PBEsol+DMFT gives CoNi<sub>7</sub>B<sub>4</sub> (Cmm2, No. 35) a computed bandgap energy of 0.0 eV.
LDA+U predicts that Cu<sub>2</sub>HgGeS<sub>3</sub>Se (Cm, No. 8) has a computed lowest direct band-gap energy E<sub>dir</sub> of 0.177 eV.
AM05 gives Cs<sub>2</sub>Cu<sub>2</sub>ZrTe<sub>4</sub> (C222, No. 21) (remark: doubtful: it includes the strain energy of another functional's geometry) a formation energy of -0.6 eV per atom.
SCAN+rVV10 gives SrPd2Pb2 (P4/nmm) (on the lattice of SrPd2Sn2) an electronic density of states near the Fermi level (within about 0.2 eV) of 0.476 states/eV per atom.
mBJ gives CdMnSe<sub>2</sub> (Cm, No. 8) a total magnetic moment per atom of 0.0 μB/atom.
HSE06 gives Ge<sub>2</sub>SeTe (Cm, No. 8) (remark: doubtful: it includes the strain energy of another functional's geometry) an energy relative to the R3m ordering with 40% unlike pairs of 15.65 meV atom⁻¹.
HSE06 predicts that TaPt<sub>2</sub>S<sub>4</sub>Te<sub>2</sub> (C2/m, No. 12) (+4.5% equibiaxial strain in (001)) has a computed bandgap energy of 0.0 eV.
HSE12 gives Mn<sub>6</sub>C<sub>2</sub>O (P4<sub>2</sub>/mnm, No. 136) an electronic density of states near the Fermi level (within about 0.4 eV) of 0.316 states/eV per atom, a spin polarization near E<sub>F</sub> of -7.45 % and a max. atomic spin moment m<sub>s</sub> of 3.551 Bohr magnetons.
PBEsol+DMFT gives Zr<sub>6</sub>PdBi<sub>2</sub> (P-62m, No. 189) a computed bandgap energy of 0.0 eV.
AM05 predicts that PdAuSn (F-43m, No. 216) (with the lattice vectors of AgAuSn) has an electronic density of states near the Fermi level (within about 0.2 eV) of 0.499 states/eV per atom and a mean carrier speed at the Fermi energy of 8.755 10⁵ m/s.
PBEsol gives VGaO<sub>2</sub> (R-3m, No. 166) a formation energy of -1.8 eV per atom.
r2SCAN gives Mg<sub>3</sub>ZnN<sub>2</sub>O (P4/mmm, No. 123) (remark: doubtful) a directionally averaged hole effective mass (harmonic mean) of 1.187 m₀.
MACE-MPA-0 (machine-learned potential) predicts that Ni<sub>3</sub>AuSn<sub>2</sub>Sb (Cm, No. 8) (remark: without LO-TO splitting) has a highest Γ-point phonon frequency of 205 cm^-1.
SCAN+rVV10 predicts that C56H62Ge2 (P-1) has an electron effective mass of 2.08 m₀.
OFR2 gives Co4Cu3Pd (P-6m2) a total magnetic moment per atom of 0.9 μB/atom.
rVV10 predicts that AsSb<sub>2</sub>Te<sub>4</sub> (R-3m, No. 166) has a V/N of 32 Å³ per atom.
HSEsol gives Y<sub>2</sub>Cr<sub>2</sub>B<sub>3</sub> (C2/m, No. 12) (with the lattice vectors of Y<sub>2</sub>Cr<sub>2</sub>C<sub>3</sub>) a computed bandgap energy of 0.0 eV.
BLYP predicts that HfCuIn (P-62m) (+1.5% biaxial strain in the (0001) plane) has a V/N of 20 Å³ per atom.
MACE-MPA-0 (machine-learned potential) gives PtCoNi6 (Pmm2) a V/N of 12 Å³ per atom.
N12 gives Fe<sub>2</sub>PtPd (Pmmm, No. 47) an electronic density of states near the Fermi level (within about 0.2 eV) of 0.643 states/eV per atom, a mean carrier speed at the Fermi energy of 4.291 10⁵ m/s, a spin polarization near E<sub>F</sub> of -50.60 % and a max. atomic spin moment m<sub>s</sub> of 2.770 Bohr magnetons.
HISS+SOC gives monoclinic KZn2I5 (C2) a computed bandgap energy of 4.1 eV.
LDA gives Co<sub>2</sub>AgCuAl<sub>6</sub> (P3m1, No. 156) an electronic density of states near the Fermi level (within about 0.2 eV) of 0.358 states/eV per atom.
HSE06+D3(BJ) gives Ti<sub>2</sub>SnPtS<sub>8</sub> (P2/m, No. 10) a computed lowest direct band-gap energy E<sub>dir</sub> of 1.262 eV.
LDA gives GeBi2Sb2Te7 (P-3m1) (remark: doubtful: it includes the strain energy of another functional's geometry) a formation energy of -0.1 eV per atom.